Relaxed structures from a DFT study of interstitial O near the interface of Al2O3 on Ga-terminated GaAs(001)

They can include metastable forms and reference structures, such as a clean host or a free molecule. Learned potentials proposed many of the starting structures, and made any amorphous part.

A periodic cell (Al56As48Ga56H2O96, charge -2), relaxed in r2SCAN:
258
Lattice="11.3358 0 0 0 11.3358 0 -0.0466 0.1965 31.2178" pbc="T T T"
O 1.751 4.079 0.232
Ga 8.665 8.69 0.174
Ga 2.569 8.817 0.249
Ga 8.167 2.742 0.282
Ga 5.786 5.497 0.339
Ga 0.123 11.258 0.328
Ga 5.266 0.481 0.513
Ga 2.862 2.896 1
As 9.814 4.285 1.388
As 1.245 7.155 1.468
As 7.076 7.25 1.473
As 4.096 10.063 1.696
As 9.89 10.056 1.742
As 1.338 1.323 1.924
As 6.963 1.467 1.891
As 4.368 4.429 1.959
Ga 11.217 2.954 3.014
Ga 8.421 5.685 2.96
Ga 2.684 5.839 3.019
Ga 5.618 8.606 2.97
Ga 11.329 8.568 3.087
Ga 8.445 0.038 3.214
Ga 2.749 11.296 3.33
Ga 5.736 3.007 3.375
As 9.848 7.12 4.401
As 4.151 7.245 4.358
As 9.841 1.556 4.523
As 1.326 4.35 4.46
As 6.99 9.946 4.538
As 4.199 1.501 4.564
As 7.061 4.517 4.655
As 1.379 9.845 4.671
Ga 11.28 0.062 5.893
Ga 2.722 2.885 5.929
Ga 8.442 2.984 5.947
Ga 11.214 5.739 5.901
Ga 8.49 8.536 5.898
Ga 5.632 0.126 5.974
Ga 5.352 6.019 6.153
Ga 2.972 8.393 6.187
As 4.181 4.211 7.334
As 9.84 10.022 7.325
As 1.299 1.494 7.362
As 7.072 1.521 7.369
As 9.881 4.313 7.386
As 1.205 7.161 7.357
O 4.181 7.179 7.352
As 7.148 7.16 7.368
As 4.18 10.149 7.387
Ga 2.995 5.983 8.536
Ga 5.372 8.367 8.553
Ga 2.748 0.14 8.807
Ga 5.598 2.873 8.78
Ga 11.298 2.941 8.824
Ga 8.482 5.73 8.796
Ga 11.213 8.604 8.782
Ga 8.417 11.379 8.79
As 1.45 4.418 10.067
As 6.95 9.928 10.09
As 4.188 1.5 10.242
As 9.848 1.476 10.198
As 7.003 4.332 10.21
As 9.835 7.181 10.232
As 1.352 9.996 10.224
As 4.165 7.192 10.339
Ga 2.709 2.96 11.536
Ga 0.001 5.731 11.51
Ga 11.276 0.093 11.638
Ga 8.4 2.86 11.612
Ga 8.382 8.639 11.573
Ga 5.666 11.371 11.559
Ga 5.612 5.776 11.656
Ga 2.754 8.605 11.724
As 9.896 4.315 12.909
As 1.374 1.54 13.041
As 4.135 4.328 12.97
As 9.859 9.971 13.043
As 6.982 1.444 13.093
As 1.303 7.117 13.069
As 6.995 7.257 13.063
As 4.258 10.049 13.066
Ga 8.494 5.759 14.233
Ga 2.878 0.179 14.427
Ga 5.482 2.929 14.392
Ga 11.263 2.975 14.418
Ga 2.764 5.696 14.438
Ga 11.287 8.588 14.487
Ga 8.427 11.315 14.48
Ga 5.541 8.6 14.593
As 6.99 4.432 15.568
As 9.864 1.486 15.801
As 9.826 7.042 15.83
As 1.576 9.972 15.77
As 4.006 7.162 15.903
As 4.112 1.649 16.003
As 1.341 4.307 15.953
As 7.083 9.954 16.09
Ga 8.215 2.886 16.881
Ga 0.218 0.192 16.966
Ga 5.628 5.794 17.046
Ga 5.803 0.39 17.214
Ga 0.155 5.974 17.31
Ga 8.204 8.024 17.337
Ga 2.372 2.727 17.59
Ga 2.663 8.55 17.629
O 6.979 1.782 17.896
O 0.914 7.67 17.905
O 6.67 7.144 17.959
H 5.045 4.735 18.071
O 1.277 1.244 18.194
O 11.157 10.411 18.429
O 8.699 3.692 18.455
O 4.314 8.396 18.651
O 4.784 11.214 18.692
Al 11.119 8.702 18.801
O 11.248 5.091 18.929
O 9.438 8.006 18.864
O 2.81 3.891 19.006
O 2.301 9.989 19.23
Al 7.544 2.441 19.495
Al 5.823 7.626 19.532
Al 1.114 11.299 19.547
Al 10.025 3.88 19.671
Al 3.991 9.752 19.779
Al 5.214 0.781 20.097
O 6.393 3.783 20.092
Al 4.388 4.051 20.062
Al 1.384 4.753 20.109
O 4.934 6.071 20.225
O 6.924 0.753 20.322
O 9.129 2.315 20.318
O 1.891 6.597 20.281
O 0.335 3.171 20.35
O 7.349 6.919 20.408
O 6.082 9.303 20.452
Al 8.891 7.694 20.574
O -0.008 8.6 20.585
O 4.356 2.229 20.677
Al 7.234 5.209 20.808
O 10.901 11.291 20.773
O 9.049 4.919 20.86
O 1.86 0.89 21.005
Al 3.474 6.698 21.038
O 8.747 9.372 21.115
O 3.824 8.452 21.167
Al 7.339 10.503 21.202
O 4.285 11.015 21.186
O 3.104 4.66 21.275
Al 9.742 1.133 21.356
Al 0.586 7.077 21.404
Al 10.417 9.805 21.581
Al 0.905 2.216 21.668
O 0.32 5.295 21.654
Al 3.397 1.187 21.814
O 9.896 7.14 22.048
O 8.571 0.25 22.229
Al 5.026 9.285 22.232
Al 10.001 5.266 22.388
O 6.766 5.218 22.529
O 10.776 1.849 22.623
O 2.169 2.753 22.817
O 6.476 10.336 22.843
O 3.55 6.556 22.916
Al 2.989 4.493 23.032
O 1.059 7.687 23.015
O 6.038 7.88 23.032
O 6.678 2.121 23.26
O 9.03 3.858 23.311
Al 5.395 6.192 23.326
O 10.76 9.697 23.315
O 3.992 0.863 23.457
Al 7.238 3.804 23.509
O 4.637 4.376 23.626
O 3.733 9.414 23.602
Al 7.661 0.352 23.754
Al 10.652 7.623 23.82
Al 2.654 7.927 23.793
Al 9.848 2.461 24.003
O 10.642 5.828 24.023
Al 7.137 8.869 24.085
O 1.496 0.695 24.275
Al 5.342 1.629 24.277
Al 0.384 10.676 24.466
Al 3.086 10.901 24.456
Al 1.547 2.583 24.61
O 2.032 4.453 24.557
O 8.251 10.195 24.566
O 8.774 7.813 24.674
O 8.768 1.396 24.834
O 11.164 3.091 24.959
O 1.764 9.693 25.008
O 5.306 6.293 25.079
O 6.424 0.503 25.204
O 6.83 4.223 25.157
Al 5.021 4.459 25.418
Al 10.873 4.811 25.399
O 4.69 2.651 25.527
O 2.328 7.19 25.469
Al 9.482 9.386 25.504
O 11.021 8.176 25.562
O 6.114 8.966 25.622
O 10.613 10.78 25.818
O 3.988 11.399 25.936
Al 2.247 5.468 26.023
Al 1.332 8.469 26.229
O 9.391 5.137 26.319
Al 5.858 7.343 26.342
Al 7.805 1.145 26.419
O 2.034 2.311 26.368
Al 5.655 10.535 26.384
Al 8.961 7.101 26.5
Al 3.708 1.731 26.61
O 3.757 4.868 26.638
Al 7.613 4.57 26.725
O 0.627 5.24 26.733
O 7.339 6.511 26.819
O 7.921 2.779 27.029
O 8.871 8.911 27.089
Al 10.548 11.094 27.549
O 4.613 7.242 27.578
O 6.711 11.482 27.6
O 2.086 9.023 27.745
O 9.098 0.702 27.784
Al 0.861 2.305 27.768
O 6.038 4.527 27.778
O 4.823 9.847 27.85
O 0.709 0.559 28.006
O 10.67 3.167 27.98
O 9.949 6.922 27.984
Al 10.394 5.179 28.104
O 4.35 1.668 28.224
Al 4.496 5.547 28.261
Al 9.012 2.643 28.424
Al 3.738 8.538 28.386
O 11.009 9.697 28.493
O 8.605 4.518 28.713
Al 9.65 8.553 28.772
Al 4.796 11.301 28.808
Al 1.416 10.349 28.931
O 1.867 2.854 29.1
O 2.984 5.427 29.062
Al 7.682 11.453 29.231
Al 6.929 4.842 29.288
O 3.002 11.301 29.296
Al 3.128 1.73 29.543
O 0.083 5.341 29.581
O 5.65 6.005 29.725
O 8.427 9.843 29.699
Al 1.704 4.592 29.786
O 8.275 1.842 29.865
O 3.505 8.504 30.058
O 6.004 11.446 30.084
H 10.792 0.946 30.378
O 9.779 7.725 30.455
O 1.161 10.134 30.703
O 6.902 4.211 30.914
O 3.948 1.981 31.047
Ga 10.85 6.26 31.159

A periodic cell (Al56As48Ga56H2O96, charge -2), relaxed in r2SCAN:
258
Lattice="11.3358 0 0 0 11.3358 0 -0.0466 0.1965 31.2178" pbc="T T T"
O 1.758 4.1 0.225
Ga 8.657 8.696 0.173
Ga 2.567 8.828 0.248
Ga 8.155 2.743 0.276
Ga 5.794 5.489 0.335
Ga 0.122 11.247 0.32
Ga 5.271 0.469 0.516
Ga 2.861 2.913 0.996
As 9.793 4.298 1.368
As 1.25 7.166 1.46
As 7.056 7.263 1.476
As 4.095 10.059 1.714
As 9.89 10.053 1.742
As 1.339 1.321 1.894
As 6.962 1.461 1.89
As 4.379 4.437 1.963
Ga 8.492 5.782 2.947
Ga 11.206 2.955 2.951
Ga 2.695 5.854 3.007
Ga 5.606 8.603 3.018
Ga 11.249 8.489 3.083
Ga 8.447 0.037 3.215
Ga 2.812 0.051 3.327
Ga 5.656 2.927 3.379
As 1.326 4.34 4.324
As 9.857 1.558 4.512
As 7.137 4.423 4.528
As 9.922 7.035 4.516
As 4.16 7.215 4.471
As 1.324 9.917 4.536
As 7.002 9.945 4.544
As 4.131 1.563 4.701
Ga 11.251 0.036 5.908
Ga 5.649 5.807 5.893
Ga 8.479 8.491 5.882
Ga 5.599 0.09 5.964
Ga 8.432 2.933 5.965
Ga 2.796 8.621 5.967
Ga 2.539 3.139 6.146
Ga 0.157 5.52 6.14
O 1.363 4.321 7.3
As 4.337 4.346 7.318
As 9.817 9.987 7.323
As 1.35 1.348 7.353
As 7.047 1.482 7.37
As 9.739 4.353 7.395
As 7.009 7.201 7.37
As 1.345 7.291 7.366
As 4.223 9.993 7.394
Ga 0.175 3.141 8.53
Ga 2.552 5.513 8.51
Ga 8.497 0.108 8.793
Ga 5.652 2.922 8.778
Ga 8.365 5.752 8.803
Ga 5.575 8.554 8.838
Ga 11.263 8.652 8.787
Ga 2.772 11.356 8.804
As 9.944 1.563 10.126
As 4.089 7.096 10.126
As 4.191 1.498 10.179
As 9.838 7.18 10.176
As 7.047 10.017 10.167
As 1.367 4.334 10.288
As 7.009 4.324 10.27
As 1.355 9.995 10.28
Ga 5.637 0.079 11.581
Ga 11.244 0.132 11.615
Ga 8.45 2.818 11.588
Ga 2.765 2.89 11.611
Ga 5.556 5.818 11.583
Ga 11.273 5.778 11.588
Ga 2.812 8.537 11.641
Ga 8.431 8.604 11.601
As 9.874 4.303 12.939
As 4.157 4.343 12.972
As 6.976 7.243 13.037
As 4.251 10.024 13.037
As 9.876 9.979 13.047
As 1.367 1.512 13.069
As 6.996 1.455 13.095
As 1.329 7.135 13.068
Ga 8.468 5.755 14.239
Ga 2.884 0.149 14.426
Ga 5.499 2.939 14.395
Ga 11.274 2.979 14.432
Ga 2.759 5.683 14.438
Ga 11.306 8.597 14.489
Ga 8.424 11.306 14.479
Ga 5.551 8.604 14.576
As 6.989 4.433 15.591
As 9.865 1.48 15.798
As 9.827 7.044 15.818
As 1.582 9.969 15.787
As 4.01 7.165 15.887
As 4.116 1.643 15.989
As 1.346 4.307 15.966
As 7.082 9.951 16.09
Ga 8.222 2.881 16.885
Ga 0.219 0.193 16.97
Ga 5.62 5.801 17.051
Ga 5.803 0.392 17.212
Ga 0.149 5.974 17.311
Ga 8.207 8.022 17.334
Ga 2.378 2.721 17.592
Ga 2.667 8.542 17.627
O 6.982 1.779 17.897
O 0.914 7.667 17.905
O 6.67 7.147 17.959
H 5.03 4.748 18.077
O 1.278 1.244 18.198
O 11.157 10.411 18.431
O 8.704 3.688 18.457
O 4.312 8.393 18.652
O 4.784 11.214 18.69
Al 11.121 8.702 18.8
O 11.248 5.09 18.93
O 9.441 8.005 18.86
O 2.812 3.886 19.009
O 2.299 9.988 19.235
Al 7.546 2.44 19.497
Al 5.827 7.628 19.534
Al 1.115 11.299 19.55
Al 10.027 3.88 19.674
Al 3.99 9.751 19.779
Al 5.216 0.779 20.096
O 6.394 3.784 20.09
Al 4.39 4.048 20.063
Al 1.386 4.752 20.11
O 4.94 6.074 20.23
O 6.925 0.752 20.323
O 9.128 2.316 20.325
O 1.893 6.596 20.281
O 0.336 3.171 20.353
O 7.353 6.921 20.406
O 6.083 9.304 20.451
Al 8.895 7.694 20.572
O -0.008 8.599 20.585
O 4.359 2.227 20.678
Al 7.233 5.211 20.806
O 10.903 11.291 20.774
O 9.049 4.92 20.86
O 1.862 0.891 21.008
Al 3.477 6.698 21.038
O 8.749 9.373 21.113
O 3.824 8.453 21.168
Al 7.341 10.503 21.202
O 4.287 11.014 21.186
O 3.107 4.66 21.275
Al 9.744 1.133 21.358
Al 0.588 7.077 21.404
Al 10.419 9.805 21.58
Al 0.907 2.217 21.67
O 0.322 5.295 21.655
Al 3.4 1.185 21.815
O 9.898 7.141 22.047
O 8.573 0.249 22.229
Al 5.026 9.287 22.233
Al 10.002 5.267 22.388
O 6.768 5.219 22.527
O 10.779 1.847 22.626
O 2.171 2.755 22.819
O 6.476 10.336 22.843
O 3.552 6.557 22.916
Al 2.991 4.494 23.032
O 1.061 7.689 23.015
O 6.039 7.881 23.032
O 6.68 2.122 23.259
O 9.032 3.859 23.31
Al 5.397 6.193 23.325
O 10.762 9.698 23.315
O 3.994 0.864 23.458
Al 7.241 3.805 23.506
O 4.639 4.376 23.626
O 3.733 9.415 23.603
Al 7.662 0.354 23.754
Al 10.653 7.626 23.82
Al 2.656 7.928 23.793
Al 9.85 2.462 24.003
O 10.643 5.831 24.022
Al 7.137 8.871 24.084
O 1.498 0.698 24.277
Al 5.343 1.631 24.277
Al 0.385 10.678 24.466
Al 3.087 10.903 24.459
Al 1.548 2.585 24.612
O 2.032 4.455 24.557
O 8.252 10.197 24.565
O 8.776 7.815 24.673
O 8.769 1.398 24.834
O 11.166 3.092 24.96
O 1.765 9.696 25.011
O 5.309 6.294 25.078
O 6.425 0.504 25.203
O 6.833 4.224 25.153
Al 5.025 4.461 25.418
Al 10.876 4.813 25.398
O 4.694 2.653 25.528
O 2.33 7.192 25.469
Al 9.483 9.389 25.503
O 11.022 8.178 25.562
O 6.115 8.969 25.622
O 10.612 10.784 25.816
O 3.989 11.402 25.938
Al 2.248 5.471 26.023
Al 1.334 8.471 26.23
O 9.394 5.139 26.318
Al 5.861 7.345 26.34
Al 7.805 1.148 26.418
O 2.037 2.315 26.369
Al 5.655 10.537 26.384
Al 8.963 7.105 26.498
Al 3.71 1.735 26.612
O 3.759 4.871 26.636
Al 7.616 4.573 26.72
O 0.628 5.243 26.732
O 7.342 6.513 26.817
O 7.922 2.782 27.027
O 8.87 8.913 27.088
Al 10.548 11.098 27.548
O 4.616 7.246 27.576
O 6.711 11.485 27.598
O 2.089 9.023 27.747
O 9.097 0.705 27.783
Al 0.864 2.308 27.769
O 6.038 4.531 27.77
O 4.824 9.849 27.851
O 0.711 0.561 28.005
O 10.671 3.169 27.98
O 9.949 6.925 27.984
Al 10.393 5.182 28.1
O 4.35 1.671 28.227
Al 4.498 5.551 28.256
Al 9.012 2.645 28.422
Al 3.742 8.539 28.39
O 11.009 9.698 28.487
O 8.605 4.521 28.71
Al 9.649 8.556 28.772
Al 4.796 11.302 28.808
Al 1.418 10.351 28.924
O 1.87 2.857 29.102
O 2.984 5.437 29.052
Al 7.682 11.455 29.228
Al 6.928 4.845 29.279
O 3.003 11.303 29.298
Al 3.131 1.732 29.55
O 0.086 5.346 29.574
O 5.653 6.01 29.722
O 8.426 9.845 29.698
Al 1.707 4.599 29.778
O 8.272 1.844 29.862
O 3.511 8.509 30.064
O 6.004 11.441 30.084
H 10.773 0.93 30.374
O 9.775 7.728 30.457
O 1.159 10.13 30.692
O 6.887 4.203 30.9
O 3.955 1.978 31.054
Ga 10.855 6.26 31.152

A periodic cell (Al56As48Ga56H2O96), relaxed in r2SCAN:
258
Lattice="11.3358 0 0 0 11.3358 0 -0.0466 0.1965 31.2178" pbc="T T T"
Ga 8.679 8.688 0.154
Ga 2.581 8.803 0.227
Ga 8.179 2.73 0.253
O 1.746 4.065 0.251
Ga 5.806 5.49 0.319
Ga 0.144 11.242 0.313
Ga 5.281 0.446 0.486
Ga 2.88 2.887 0.985
As 9.87 4.266 1.328
As 1.274 7.137 1.473
As 7.082 7.251 1.472
As 4.118 10.024 1.692
As 9.911 10.04 1.736
As 1.357 1.312 1.915
As 6.987 1.427 1.858
As 4.386 4.425 1.956
Ga 8.54 5.728 2.835
Ga 11.236 2.948 2.979
Ga 2.709 5.825 3.036
Ga 5.615 8.574 3.002
Ga 11.315 8.521 3.055
Ga 8.462 11.352 3.194
Ga 5.73 2.937 3.308
Ga 2.802 11.308 3.284
As 1.319 4.348 4.449
As 7.271 4.381 4.445
As 9.854 7.113 4.432
As 9.878 1.526 4.494
As 4.181 7.187 4.473
As 7.003 9.93 4.523
As 4.223 1.472 4.591
As 1.354 9.888 4.591
Ga 5.756 5.747 5.727
Ga 11.276 0.064 5.909
Ga 2.705 2.891 5.888
Ga 11.25 5.742 5.915
Ga 8.431 8.504 5.917
Ga 8.513 2.915 5.957
Ga 2.795 8.527 6.012
Ga 5.628 11.372 5.98
As 4.473 4.138 7.044
As 7.082 1.468 7.342
As 6.98 7.134 7.348
As 9.826 9.999 7.31
As 1.327 1.486 7.358
As 9.866 4.342 7.382
As 1.25 7.211 7.379
As 4.178 9.991 7.393
O 3.961 5.561 7.926
Ga 2.749 0.075 8.796
Ga 8.461 0.059 8.763
Ga 5.653 2.844 8.757
Ga 11.247 2.906 8.783
Ga 8.406 5.741 8.776
Ga 5.566 8.558 8.802
Ga 11.211 8.644 8.784
Ga 2.578 6.016 9.009
As 4.181 1.498 10.185
As 9.824 1.495 10.211
As 1.324 4.322 10.186
As 6.962 4.351 10.203
As 9.808 7.188 10.184
As 1.32 10.026 10.246
As 7.022 10.006 10.166
As 4.123 7.323 10.357
Ga 5.622 0.084 11.594
Ga 2.746 2.921 11.581
Ga 8.365 2.892 11.62
Ga 5.557 5.812 11.631
Ga 11.255 5.774 11.568
Ga 8.406 8.609 11.618
Ga 11.254 0.121 11.663
Ga 2.733 8.697 11.787
As 9.855 4.328 12.932
As 4.122 4.355 12.967
As 6.972 1.469 13.098
As 1.357 1.553 13.059
As 1.291 7.146 13.067
As 6.956 7.264 13.055
As 9.849 9.986 13.054
As 4.244 10.103 13.107
Ga 8.457 5.778 14.252
Ga 5.471 2.956 14.405
Ga 11.249 3 14.438
Ga 2.861 0.215 14.475
Ga 2.744 5.714 14.452
Ga 11.275 8.604 14.511
Ga 8.409 11.325 14.498
Ga 5.524 8.62 14.616
As 6.972 4.449 15.581
As 9.853 1.499 15.798
As 9.81 7.054 15.828
As 1.565 9.982 15.779
As 3.981 7.19 15.905
As 4.107 1.679 16.015
As 1.331 4.323 15.959
As 7.07 9.964 16.096
Ga 8.208 2.902 16.886
Ga 0.205 0.203 16.973
Ga 5.601 5.817 17.05
Ga 5.798 0.407 17.226
Ga 0.144 5.99 17.321
Ga 8.192 8.026 17.35
Ga 2.362 2.736 17.607
Ga 2.636 8.585 17.681
O 6.981 1.789 17.885
O 0.89 7.689 17.899
H 5.016 4.749 18.048
O 6.652 7.157 17.952
O 1.273 1.248 18.188
O 8.696 3.706 18.45
O 11.15 10.419 18.427
O 4.306 8.403 18.643
O 4.775 11.236 18.692
Al 11.093 8.712 18.809
O 11.242 5.097 18.925
O 9.418 8.012 18.862
O 2.81 3.899 19.001
O 2.304 9.988 19.217
Al 7.536 2.44 19.498
Al 5.811 7.627 19.54
Al 1.107 11.3 19.553
Al 10.021 3.882 19.671
Al 4.006 9.758 19.787
Al 5.202 0.795 20.109
O 6.383 3.786 20.079
Al 4.381 4.056 20.075
Al 1.378 4.761 20.117
O 4.917 6.067 20.218
O 6.915 0.761 20.316
O 9.127 2.314 20.306
O 0.333 3.176 20.341
O 1.879 6.608 20.275
O 7.337 6.916 20.4
O 6.07 9.312 20.435
Al 8.878 7.691 20.582
O -0.024 8.605 20.586
O 4.346 2.24 20.69
Al 7.231 5.205 20.803
O 10.895 11.288 20.771
O 9.044 4.919 20.857
O 1.854 0.892 20.996
Al 3.462 6.701 21.037
O 8.734 9.37 21.116
O 3.826 8.453 21.162
Al 7.33 10.507 21.198
O 4.275 11.022 21.186
Al 9.738 1.135 21.35
O 3.081 4.664 21.27
Al 0.575 7.081 21.405
Al 10.401 9.809 21.59
Al 0.898 2.219 21.66
O 0.314 5.297 21.651
Al 3.382 1.195 21.825
O 9.889 7.138 22.048
O 8.57 0.248 22.222
Al 5.02 9.283 22.242
Al 9.996 5.263 22.389
O 6.763 5.212 22.522
O 10.772 1.851 22.616
O 2.171 2.742 22.81
O 6.471 10.335 22.838
O 3.547 6.556 22.911
Al 2.981 4.488 23.026
O 1.055 7.687 23.015
O 6.039 7.876 23.024
O 6.68 2.112 23.253
O 9.028 3.855 23.309
Al 5.393 6.19 23.316
O 10.753 9.693 23.322
O 3.988 0.855 23.461
Al 7.237 3.797 23.499
O 4.632 4.371 23.61
O 3.73 9.408 23.605
Al 7.662 0.348 23.75
Al 10.651 7.62 23.823
Al 2.651 7.922 23.792
Al 9.847 2.458 24.001
O 10.642 5.824 24.023
Al 7.142 8.86 24.077
O 1.494 0.69 24.276
Al 5.342 1.622 24.269
Al 0.382 10.671 24.468
Al 3.083 10.895 24.46
Al 1.547 2.57 24.609
O 2.033 4.441 24.555
O 8.249 10.19 24.563
O 8.777 7.808 24.674
O 8.766 1.393 24.835
O 11.166 3.082 24.958
O 1.762 9.688 25.015
O 6.821 4.208 25.149
O 5.304 6.283 25.071
O 6.424 0.498 25.205
Al 5.011 4.453 25.398
Al 10.88 4.802 25.394
O 4.688 2.647 25.516
O 2.331 7.182 25.468
Al 9.481 9.383 25.501
O 11.02 8.166 25.57
O 6.118 8.953 25.613
O 10.611 10.777 25.821
O 3.99 11.39 25.941
Al 2.254 5.46 26.014
Al 1.335 8.46 26.23
O 9.399 5.123 26.325
Al 5.862 7.331 26.334
Al 7.799 1.148 26.414
O 2.039 2.303 26.371
Al 5.654 10.52 26.364
Al 8.971 7.092 26.494
Al 3.714 1.728 26.604
O 3.763 4.862 26.644
Al 7.612 4.564 26.702
O 0.635 5.232 26.734
O 7.347 6.499 26.808
O 7.935 2.779 27.036
O 8.877 8.904 27.092
Al 10.55 11.084 27.55
O 4.623 7.224 27.58
O 6.69 11.486 27.605
O 2.097 9.008 27.75
O 9.085 0.678 27.796
Al 0.876 2.292 27.77
O 6.066 4.519 27.795
O 4.839 9.828 27.842
O 0.714 0.547 28.015
O 10.689 3.154 27.985
O 9.957 6.91 27.988
Al 10.42 5.168 28.091
O 4.364 1.673 28.218
Al 4.529 5.529 28.259
Al 9.028 2.648 28.424
Al 3.755 8.528 28.384
O 11.019 9.691 28.5
O 8.649 4.507 28.751
Al 9.667 8.54 28.757
Al 4.844 11.305 28.765
Al 1.435 10.344 28.912
O 1.874 2.825 29.119
O 3.07 5.356 29.134
Al 7.705 11.445 29.21
Al 6.971 4.852 29.287
O 3.035 11.28 29.287
Al 3.151 1.707 29.536
O 0.134 5.345 29.563
O 5.712 6.034 29.726
O 8.439 9.832 29.705
Al 1.737 4.56 29.794
O 8.297 1.837 29.869
O 3.521 8.459 30.061
O 6.023 11.433 30.077
H 10.787 0.947 30.397
O 9.802 7.717 30.461
O 1.183 10.128 30.697
O 6.912 4.206 30.919
O 3.958 1.953 31.058
Ga 10.887 6.256 31.117
